## ZnO (zinc oxide), Ga atom occupying a Zn lattice site (Ga$_{Zn}$), charge +1, no free-carrier scattering, averaged over directions
PBEsol (partly with r2SCAN force constants) + T-matrix and Boltzmann transport results
remark: the same calculation in r2SCAN missed its lab check on dopants that give free carriers; the defect's scattering is probably a little low
threshold defect concentration (lowering the lattice thermal conductivity at 300 K by 10%): 1.3e+20 cm⁻³

## Cu (copper) (Fm$\bar{3}$m), ruthenium on the copper sublattice at the γ$_{us}$ configuration for (110) slip by 1/2[1$\bar{1}$0]
PBEsol on r2SCAN geometries results
remark: not checked against measurements
segregation energy (on the site nearest the fault plane, negative if bound): 0.243 eV
segregation energy (on the lowest site near the fault, negative if bound): 0.014 eV

## reaction Ni(acac)2* → Ni(acac)* + acac* on Si-terminated NiSi2(111), acac: acetylacetonate
RPBE//rev-vdW-DF2 results
remark: no saddle, and the path may rise further
energy of the proposed path's top relative to the gas-phase reactant: 0.70 eV

## EtI adsorbed on bare β-Mo2N(001), coverage 0.69 per nm², reacted: split into C2H5 (on Mo) and I (on Mo), 1 I-C bond opened
rev-vdW-DF2 results
remark: the same calculation in r2SCAN+rVV10 missed its lab check; the surface is metastable, as it has a lower form; other products may be lower
reactive adsorption energy from the gas (negative if exothermic): -3.04 eV

## the gas-phase dissociation HfEt(NMe2)2 → HfEt(NMe2) + NMe2
ωB97M-V//ωB97X-D3(BJ) results
remark: not checked against measurements; the spin-orbit correction may lower a closed shell slightly too much
bond dissociation energy at 0 K: 3.76 eV

## uncovered (111) face of iridium, Cl atom (bonded to Ga, and to Ir of the surface; one of 2 alike) of intact adsorbed GaCl3, coverage 0.98 per nm²
r2SCAN+rVV10 results
remark: at best metastable, as a reacted form is lower
bond length Cl-Ga: 2.37 Å
bond length Cl-Ir (to the surface): 2.43 Å
height above the adsorbate-free surface's top heavy atom: 2.5 Å

## pair of neutral K and Ni atoms in vacuum, lowest electronic state found, relative to the separate atoms
scalar-relativistic r2SCAN results
remark: not checked against measurements
interaction energy (1.8 Å apart): 0.587 eV
interaction energy (2 Å apart): -0.047 eV
interaction energy (2.2 Å apart): -0.753 eV

## gaseous HfMeF2⁻, anion of: difluoro(methyl)hafnium
ωB97M-V//ωB97X-D3(BJ) results
ground-state spin multiplicity: 1

## 3C-SiC (F-43m) at a substitutional Ga doping level of 7.6×10²⁰/cm³ (1.56% of Si sites), periodic array of neutral dopants, at the undoped r2SCAN lattice, site symmetry -43m
r2SCAN meta-GGA results
remark: not checked against measurements
mean nearest-neighbor distance of Ga: 1.997 Å
displacement of Ga from the lattice site: 0.00 Å
mean nearest-neighbor distance of the replaced atom in the undoped host: 1.887 Å

## Rh$_2$Si (Pnma), (110) facet, outer planes as cut: Si/Rh/Rh/Rh at depths of 0.0/0.2/0.6/0.8 Å, axes: 5.5 × 3.9 × 7.4 Å
optB88-vdW//rev-vdW-DF2 results
remark: not checked against measurements
surface energy: 2.16 J/m²

## layered hexagonal (held flat) AlN with Nd on 33.3% of the cation sites, stress-free, one quasi-random Al32Nd16N48 cell
DFT-LDA results
remark: not checked against measurements
energy relative to the wurtzite phase: 258.3 meV per formula unit

## reaction Rh(cod)(Cp)* + O* → Rh(cod)* + cyclo[CH(O)CHCHCHCH]* on Rh(111), cod: 1,5-cyclooctadiene
optB88-vdW//rev-vdW-DF2 results
remark: this method puts whole depositions too far uphill
reaction energy (each species adsorbed separately): -1.13 eV

## Ag$_5$Ba (P6/mmm)
LAK results
remark: not checked against measurements
Fermi surface area summed over both spins: 20.3 Å⁻²
mean Fermi velocity: 7.71 ×10⁵ m/s
density of states at the Fermi level: 0.562 states/(eV atom)

## HN(CH3)2 adsorbed on Ni(111)
RPBE//rev-vdW-DF2 results
remark: the same calculation in rev-vdW-DF2 missed its lab check
adsorption energy (negative if bound): -0.29 eV
formation energy (against CH4(g), NH3(g) and H2(g)): 1.90 eV

## wurtzite AlN with Ge on 12.5% of the cation sites and compensating vacancies on 4.17% of the cation sites, stress-free, one quasi-random Al40Ge6N48 cell
HSE06 hybrid DFT results
static permittivity perpendicular to c (at fixed strain): 8.06
static permittivity along c (at fixed strain): 9.65

## an adatom of S on free-standing monolayer SnS (puckered)
r2SCAN+rVV10 results
remark: not checked against measurements
formation energy when neutral (from α-S): 0.27 eV
formation energy when neutral (Sn-rich): 1.04 eV
formation energy when neutral (S-rich): 0.27 eV

## a polycrystalline fcc Au interconnect line with a 0.5 nm nonconducting liner, trench twice as deep as wide, 295 K, diffuse walls, grains as long as the conductor is wide
PBEsol + a Boltzmann-Landauer line model results
remark: not checked against measurements; some of the line model's inputs missed their lab checks; the grain boundaries' resistance may not be converged; the grain boundaries' resistance may depend on the cell
resistance per length (8 nm wide trench): 1320 Ω/μm
resistance per length (10 nm wide trench): 669 Ω/μm
resistance per length (15 nm wide trench): 204 Ω/μm
resistance per length (20 nm wide trench): 91.0 Ω/μm
resistance per length (50 nm wide trench): 8.29 Ω/μm

## rutile titanium dioxide, Na atom occupying a Ti lattice site (Na$_{Ti}$)
HSE06 hybrid DFT results
remark: the host's gap is unsure
transition level above valence band (+1/-3): 0.78 eV
transition level below conduction band (+1/-3): 2.63 eV

## the gas-phase dissociative ionization e⁻ + GaMeBr → GaMe⁺ + Br + 2 e⁻
r2SCAN-D4//ωB97X-D3(BJ) results
remark: not checked against measurements
thermochemical threshold energy at 0 K: 10.37 eV

## interstitial H2O (molecular or as 2 OH) in a-In-Ga-Zn-O with In:Ga:Zn = 1:2:1, charge 0, as two hydroxyls, with O bonded to Ga at 1.88 Å, In at 2.18 Å, and O bonded to Ga at 1.90 Å, In at 2.33 Å
r2SCAN meta-GGA results
remark: a learned potential made the glass
highest harmonic wavenumber of the defect's atoms, with the host held: 3554 cm-1
mean Bader charge of that O: -1.29 e

## Mo((CH$_3$)$_3$CN)2(N(CH$_3$)$_2$)2/O$_3$ thermal ALD process for Mo on Mo(321), doses: 10 Pa for 2 s then 100 Pa for 10 s, with 5 s purges
a mean-field microkinetic model on rev-vdW-DF2 (worse than guessing on published processes) results
remark: this model missed its lab check; every site acts as a step edge in the model; the model has no sink for the precursor's carbon, so any that stays limits growth; no sign that the precursor is stable; saturation is unsure, as dense layers rebuild the surface; rests on which adsorbates are assumed to crowd each other; the precursor may go on decomposing, so the real window may end far lower; the film may be impure; by-products leave only because the model's crowding weakens their binding
highest temperature of the ALD window (scanned from 50 to 400 °C): 400 °C

## H/Si(100)-(2×1) at one H per dimer atom, reaction Si-H* + Si(nPr)(OMe)3 → Si-OMe* + SiH(nPr)(OMe)2 (Si(nPr)(OMe)3 = trimethoxy(propyl)silane), 1.18 nm² cell, gas at 10 Pa
transition-state theory on rev-vdW-DF2//r2SCAN+rVV10 results
remark: this method missed its lab check on sticking probabilities
log10 of the net rate per site in s⁻¹, ignoring competing reactions (150 °C): -14.1
log10 of the net rate per site in s⁻¹, ignoring competing reactions (250 °C): -12.2
log10 of the net rate per site in s⁻¹, ignoring competing reactions (350 °C): -11.0
log10 of the net rate per site in s⁻¹, ignoring competing reactions (450 °C): -10.0

## neutral hydrolysis of the Si–O bond of the borosilicate glass model cluster Si(OH)$_3$–OB(OH)$_2$ in water, 3 further explicit waters, in pure water, associative path
LC-ωPBE-D3(BJ)/SMD//B3LYP-D4 results
remark: this method missed its lab check; the change with temperature is unreliable
log10 of the Eyring rate per bond in s⁻¹ (80 °C, in pure water): -0.1
log10 of the Eyring rate per bond in s⁻¹ (160 °C, in pure water): 0.4

## pristine monoclinic HfO$_2$($\bar{1}$11), one impact of a neutral 50 eV Ar atom, incident along the normal, aimed at a point 0.1 Å from the middle of the widest gap between the top atoms, on a line that passes 0.30 Å from O 2.0 Å below the top and 1.78 Å from Hf 1.5 Å below the top, slab at 0 K, depths below the host's highest atom, negative above it
r2SCAN molecular dynamics results
remark: one trajectory, not a mean
kinetic energy of the projectile (at 0.8 fs): 50.03 eV
kinetic energy of the projectile (at 5 fs): 49.99 eV
kinetic energy of the projectile (at 9.2 fs): 49.61 eV
kinetic energy of the projectile (at 13.4 fs): 48.20 eV
kinetic energy of the projectile (at 17.7 fs): 43.64 eV
kinetic energy of the projectile (at 22.5 fs): 29.26 eV

## gas-phase electron-impact dissociative ionization MnH + e⁻ → Mn⁺ + H + 2e⁻
r2SCAN-D4//ωB97X-D3(BJ) results
remark: not checked against measurements; a ground state's spin is unsure
thermochemical threshold energy at 0 K: 8.99 eV

## gaseous IrH(chd)⁻, doublet, anion of: (1,3-cyclohexadiene)hydridoiridium
ωB97X-D3(BJ) results
Hirshfeld charge on the Ir atom: -0.20 e
Hirshfeld charge on the lone H on the central Ir: -0.20 e
Hirshfeld charge on the 1,3-cyclohexadiene ligand: -0.60 e
Hirshfeld spin population on the Ir atom: 0.80
Hirshfeld spin population on the lone H on the central Ir: 0.03
Hirshfeld spin population on the 1,3-cyclohexadiene ligand: 0.18

## the gas-phase dissociative ionization e⁻ + SiH2=NH → SiH2N + H⁺ + 2 e⁻, parent molecule: silanimine
CCSD(T)//ωB97X-D3(BJ) results
remark: not checked against measurements
thermochemical threshold energy at 0 K: 18.22 eV

## amorphous InGaZnO4 (cooled at 3 K/ps), Zn atom (bonded to 4 O; 2.69 Å from the defect) at an O vacancy (charge +2; the missing O was bonded to 1 In and 2 Ga; nearest metals Ga at 2.4 Å, Zn at 2.7 Å, Ga at 2.7 Å, In at 2.8 Å and Zn at 2.8 Å)
LAK on r2SCAN geometries results
remark: such values missed their lab check; a learned potential made the glass
quadrupole coupling C_Q of ⁶⁷Zn: 32.2 MHz

## gaseous SiH3OO, name: silylperoxyl radical
PBE0-D3(BJ)//ωB97X-D3(BJ) results
remark: the ion is at best metastable
adiabatic ionization energy: 9.36 eV

## the reaction CH3Cl* → CH3* + Cl* on Si-terminated TiSi(210) (axes b < c < a)
r2SCAN+rVV10//rev-vdW-DF2 results
remark: the same calculation in rev-vdW-DF2 missed its lab check
activation barrier from the adsorbed reactant: 1.01 eV
energy of the transition state relative to the gas-phase reactant: 0.24 eV

## reaction Al(C2H5)(Cp)* → Al(Cp)* + C2H5* on Al/Ni-terminated NiAl(110)
optB88-vdW//rev-vdW-DF2 results
remark: the same calculation in rev-vdW-DF2 missed its lab check
activation barrier from the adsorbed reactant: 0.33 eV

## acid hydrolysis of the Si–O bond in the SiO$_2$ cluster model Si(OH)$_2$F-OSiH$_3$ by aqueous H$_3$O⁺, 2 further explicit waters, etchant at 1 mol/L, associative path
LC-ωPBE-D3(BJ)/SMD//B3LYP-D4 results
remark: this method missed its lab check; in ωB97M-V/SMD it lies below a neighboring minimum, so is no barrier from that side; the vibrations don't confirm a saddle; probably too high, as the hydronium must stay beside the bond
Gibbs energy of the second transition state relative to the separated reactants (H transfer, 25 °C): 71.6 kJ/mol